{"compound": "GaRh3", "space_group": "Pm-3m", "system": "(111)-oriented surface, 13.1 Å thick film", "method": "HSE12s", "computed energy band gap [eV]": 0.0}